{"compound": "an adlayer of CN on Si-terminated ZrSi2(021) (axes c < a < b)", "system": "0.92 nm² cell", "method": "optB88-vdW//rev-vdW-DF2", "remark": "not checked against measurements", "adsorbate formation energy, averaged over all adsorbates at 1.1/nm², with respect to CH₄(g), NH₃(g) and H₂(g) [eV]": 1.74, "adsorbate formation energy, averaged over all adsorbates at 3.3/nm², with respect to CH₄(g), NH₃(g) and H₂(g) [eV]": 1.78}
{"compound": "reaction cyclo[CCHCHCHCHCH]* → cyclo[CCCHCHCHCH]* + H* on Mo/Si-terminated tetragonal MoSi2(110)", "method": "harmonic transition-state theory on optB88-vdW//rev-vdW-DF2", "remark": "the same calculation in rev-vdW-DF2 missed its lab check on barriers", "decadic logarithm of the forward rate coefficient in s⁻¹ at 200 °C": 10.7, "decadic logarithm of the forward rate coefficient in s⁻¹ at 300 °C": 11.2, "decadic logarithm of the forward rate coefficient in s⁻¹ at 400 °C": 11.5, "log₁₀(k_−1/s⁻¹), reverse step, per site with θ = 1 for each reacting adsorbate, T = 300 °C": 7.0}
{"compound": "isolated system of one neutral carbon atom and one neutral cobalt atom", "system": "lowest electronic state found", "method": "scalar-relativistic r2SCAN", "energy of the highest occupied orbital at an internuclear distance of 0.35 Å [eV]": -4.72, "energy of the highest occupied orbital at an internuclear distance of 0.4 Å [eV]": -4.73, "energy of the highest occupied orbital at an internuclear distance of 0.45 Å [eV]": -4.72, "energy of the highest occupied orbital at an internuclear distance of 0.5 Å [eV]": -4.69, "energy of the highest occupied orbital at an internuclear distance of 0.6 Å [eV]": -3.59, "energy of the highest occupied orbital at an internuclear distance of 0.7 Å [eV]": -3.53}
{"compound": "a-Si₃N₄ with 4.3 NH₂ sites and 4.3 NH sites per nm² of surface", "system": "reacted RuCpEt(CO)2 (inserted into a surface Si-N bond), coverage 0.86 per nm²", "method": "r2SCAN on r2SCAN+rVV10 geometries", "remark": "one small patch, and a learned potential made the glass; the surface is metastable, as it has a lower form; other products may be lower", "adsorbate-induced vacuum level shift relative to the adsorbate-free surface [eV]": 0.73}
{"compound": "CHC* on Al-terminated γ-TiAl(110)", "system": "1.37 nm² cell", "method": "r2SCAN+rVV10//rev-vdW-DF2", "remark": "not checked against measurements; the surface itself rearranges; the slab's lower magnetic state isn't used", "E_f per adsorbate at 8.8 nm⁻² (average, referenced to CH₄(g) and H₂(g)) [eV]": 3.14}
{"compound": "gas-phase reaction TiMeCl3 → TiCl3 + Me", "method": "PBE0-D3(BJ)", "reactant Ti-C distance to the leaving group [angstrom]": 2.021, "summed Wiberg-Mayer bond order to the departing ligand": 0.97, "inverse compliance constant of the breaking bond [N/m]": 216, "sum of Bader atomic charges over the leaving ligand in the reactant [e]": -0.33, "ΔE_elec for dissociation into unrelaxed fragments [kJ/mol]": 265}
{"compound": "anatase TiO₂ supercell of 8 formula units with 2 Ti replaced by Al and 2 H added interstitially", "system": "lowest arrangement found, stress-free", "method": "LDA", "remark": "the same calculation in r2SCAN+rVV10 missed its lab check; these methods wrongly put other TiO2 phases below rutile", "total energy with respect to the rutile phase [meV per formula unit]": 11.2}
{"compound": "dried a-SiO₂ with strained, exposed Si sites and 1.4 free OH/nm²", "system": "BCl3 adsorbed, 1.45 nm² cell", "method": "optB88-vdW//r2SCAN+rVV10", "remark": "not checked against measurements; one patch of a glass that a learned potential made; the slab has a lower form", "energy of molecular adsorption, with negative values meaning bound [eV]": -0.60}
{"compound": "α-Al₂O₃(0001) (hydroxylated, bridging OH: 15.3 nm⁻²)", "system": "band of the O-H stretch of hydrogen-bonded OH bonded to two Al (one mode per cell) at the reacting site before the step O-H* + MoF6 → O-MoF5* + HF, 1.4 nm² cell", "method": "r2SCAN+rVV10", "remark": "such values missed their lab check in r2SCAN+rVV10; rough for a hydrogen-bonded group", "anharmonic vibrational frequency in the Morse approximation [cm⁻¹]": 3375}
{"compound": "Sb_Si defect 3.0 Å beneath the Co/Si-terminated (100) surface of CoSi", "method": "RPBE on rescaled rev-vdW-DF2 geometries", "remark": "the same calculation in rev-vdW-DF2 missed its lab check on pure metals; the clean slab may be magnetic", "ΔE for host + SbH₃(g) → host with Sb in place of one Si + 3/2 H₂(g) + Si(s) [eV]": 1.51}
{"compound": "Al₂O₃/Si(001)", "system": "O atom (bonded to 3 Al at 1.76 to 1.85 Å; 6.7 Å into the amorphous Al2O3 from the interface) in a stack", "method": "r2SCAN ΔSCF on HSE06 geometries", "remark": "atoms' shifts narrowly missed their lab check; one small model of the interface", "O 1s CLS vs. mean BE inside a-Al₂O₃ [eV]": 0.16}
{"compound": "near-interface oxygen vacancy in a-SiO₂/a-InGaZnO₄, structural model 2", "system": "5.4 Å into the amorphous SiO2 from interface 1, total charge 0, reaction: Si-Si + H2 → Si-H + H-Si", "method": "RPBE", "remark": "one path at one site in one model; may include a change elsewhere in the stack; not checked against measurements", "E_TS − E_IS [eV]": 1.93, "reverse activation energy [eV]": 2.35, "E_FS − E_IS [eV]": -0.42}
{"compound": "amorphous-phase InGaZnO₄", "system": "O atom (neighbours Zn at 1.96 Å (which has 4 O), Ga at 2.07 Å (5 O), In at 2.28 Å (6 O), In at 2.31 Å (5 O); 2.84 Å from the defect) at an O vacancy holding two H (charge +1; as one H on metal and a hydroxyl; the missing O was bonded to 1 In and 2 Ga; nearest metals Ga at 2.0 Å, Ga at 2.2 Å, In at 2.3 Å, Zn at 2.9 Å and Zn at 3.0 Å)", "method": "r²SCAN", "remark": "not checked against measurements; a learned potential made the glass; it may ionize in a larger cell; this form is never the stable one in HSE06", "isotropic hyperfine interaction constant of the ¹⁷O nucleus [MHz]": -65.7, "¹⁷O hyperfine tensor eigenvalue closest to zero [MHz]": -58.5, "intermediate-magnitude principal value of the ¹⁷O hyperfine tensor [MHz]": -58.6, "largest-magnitude principal value of the ¹⁷O hyperfine tensor [MHz]": -80.0}
{"compound": "first transition state of Si-O bond breaking in the aqueous etching of SiO₂ by HF (modeled with the Si(OH)₃-OSi(OH)₃ cluster)", "system": "3 further explicit waters, etchant at 1 mol/L, associative path; at this point: Si-F forms", "method": "ωB97M-V/SMD//B3LYP-D4", "Si-O WBO (bond to leaving group)": 0.69, "net atomic charge of the silicon centre from intrinsic atomic orbitals [e]": 1.93, "IAO atomic charge on the departing O atom [e]": -1.02, "Si-F WBO (bond being formed)": 0.21}
{"compound": "wet chemical oxidation of the In-N bond in InN (cluster model InCl₂(H₂O)-NH₂) by aqueous H₂O₂", "system": "3 further explicit waters, etchant at 1 mol/L, multistep oxidation", "method": "ωB97M-V/SMD//B3LYP-D4", "remark": "this method missed its lab check; no saddle was found, so a constrained structure stands in for it; includes the metal's uptake of water; the metal may hold too few waters", "electronic energy of TS1 (In–O bond formation) relative to the isolated reactants [kJ/mol]": -21.0}
{"compound": "Al", "space_group": "Fm3̄m", "system": "interstitial H at the coherent twin boundary on (111), relative to its lowest site in the bulk", "method": "RPBE on rescaled r2SCAN geometries (VASP)", "remark": "not checked against measurements", "E_seg (0.5 Å from the fault midplane, coordinated by 3 Al) [eV]": -0.032}